Relaxed structures from a DFT study of the reaction GeH3(g) + H* → GeH4(g) (abstraction by a radical) at a surface Ge atom on H-covered Ge(001)-2×1

They can include metastable forms and reference structures, such as a clean host or a free molecule. Learned potentials proposed many of the starting structures, and made any amorphous part.

A slab (Ge113H51, net moment 1 μB), relaxed in r2SCAN+rVV10 with the first 64 atoms held:
164
Lattice="16.001 0 0 0 16.001 0 0 0 27.5" pbc="T T F"
H 2 0.829 6
H 6 0.829 6
H 10.001 0.829 6
H 14.001 0.829 6
H 2 3.171 6
H 6 3.171 6
H 10.001 3.171 6
H 14.001 3.171 6
H 2 4.829 6
H 6 4.829 6
H 10.001 4.829 6
H 14.001 4.829 6
H 2 7.171 6
H 6 7.171 6
H 10.001 7.171 6
H 14.001 7.171 6
H 2 8.83 6
H 6 8.83 6
H 10.001 8.83 6
H 14.001 8.83 6
H 2 11.172 6
H 6 11.172 6
H 10.001 11.172 6
H 14.001 11.172 6
H 2 12.83 6
H 6 12.83 6
H 10.001 12.83 6
H 14.001 12.83 6
H 2 15.172 6
H 6 15.172 6
H 10.001 15.172 6
H 14.001 15.172 6
Ge 2 2 7
Ge 6 2 7
Ge 10.001 2 7
Ge 14.001 2 7
Ge 2 6 7
Ge 6 6 7
Ge 10.001 6 7
Ge 14.001 6 7
Ge 2 10.001 7
Ge 6 10.001 7
Ge 10.001 10.001 7
Ge 14.001 10.001 7
Ge 2 14.001 7
Ge 6 14.001 7
Ge 10.001 14.001 7
Ge 14.001 14.001 7
Ge 0 2 8.414
Ge 4 2 8.414
Ge 8.001 2 8.414
Ge 12.001 2 8.414
Ge 0 6 8.414
Ge 4 6 8.414
Ge 8.001 6 8.414
Ge 12.001 6 8.414
Ge 0 10.001 8.414
Ge 4 10.001 8.414
Ge 8.001 10.001 8.414
Ge 12.001 10.001 8.414
Ge 0 14.001 8.414
Ge 4 14.001 8.414
Ge 8.001 14.001 8.414
Ge 12.001 14.001 8.414
Ge 4.031 0 9.822
Ge 7.969 0 9.821
Ge 12.033 0 9.821
Ge 15.97 0 9.822
Ge 4.031 4 9.822
Ge 7.968 4 9.821
Ge 12.033 4 9.821
Ge 15.97 4 9.822
Ge 4.032 8.001 9.823
Ge 7.97 8.001 9.823
Ge 12.031 8.001 9.823
Ge 15.969 8.001 9.823
Ge 4.032 12 9.823
Ge 7.97 12 9.823
Ge 12.032 12 9.823
Ge 15.969 12 9.823
Ge 2 0 11.149
Ge 10.001 0.002 11.145
Ge 2 4 11.149
Ge 10.001 3.999 11.145
Ge 2 8.001 11.149
Ge 2 12.001 11.149
Ge 10 8.003 11.152
Ge 10.001 11.999 11.151
Ge 6 0 11.319
Ge 14.002 0.001 11.319
Ge 5.999 3.999 11.318
Ge 14.002 4 11.319
Ge 6.001 8.002 11.321
Ge 14 8.001 11.321
Ge 6.001 12 11.321
Ge 14 12 11.321
Ge 2 2 12.512
Ge 10.001 2 12.51
Ge 2 6 12.512
Ge 10.002 5.998 12.506
Ge 2 10.001 12.512
Ge 10 10.001 12.522
Ge 2 14.001 12.512
Ge 10.001 14.003 12.506
Ge 6 2 12.781
Ge 14.001 2 12.782
Ge 5.998 5.999 12.779
Ge 14.002 6 12.781
Ge 6.002 10.001 12.787
Ge 13.999 10.001 12.787
Ge 6 14.002 12.78
Ge 14.002 14.002 12.78
Ge 0.118 2 14.071
Ge 3.882 2 14.071
Ge 8.119 2 14.07
Ge 11.883 2 14.07
Ge 0.118 6 14.071
Ge 3.882 6 14.071
Ge 8.118 5.995 14.062
Ge 11.882 5.998 14.066
Ge 0.118 10.001 14.072
Ge 3.882 10.001 14.072
Ge 8.118 10.003 14.085
Ge 11.882 10.001 14.084
Ge 0.118 14.001 14.071
Ge 3.883 14.001 14.071
Ge 8.119 14.004 14.064
Ge 11.883 14.004 14.065
Ge 0.753 0 15.332
Ge 3.248 0 15.332
Ge 8.753 0 15.329
Ge 11.248 0 15.329
Ge 0.753 4 15.332
Ge 3.248 4 15.332
Ge 8.753 4 15.33
Ge 11.248 4.001 15.33
Ge 0.753 8 15.333
Ge 3.248 8 15.333
Ge 8.751 7.99 15.33
Ge 11.249 7.992 15.336
Ge 0.753 12.001 15.333
Ge 3.248 12.001 15.333
Ge 8.753 12.012 15.336
Ge 11.25 12.01 15.335
H 0.217 0 16.774
H 3.784 0.001 16.774
H 11.784 -0.001 16.772
H 0.217 3.999 16.774
H 3.784 4.001 16.774
H 8.216 4.003 16.771
H 11.783 4.003 16.772
H 0.217 7.999 16.775
H 3.784 8 16.775
H 8.206 7.969 16.771
H 11.792 7.973 16.775
H 0.217 12.001 16.775
H 3.784 12.002 16.775
H 8.206 12.039 16.773
H 11.794 12.031 16.774
H 8.217 15.997 16.771
H 10.109 10.099 17.617
Ge 9.424 9.67 18.916
H 7.921 9.934 18.853
H 9.718 8.201 19.219
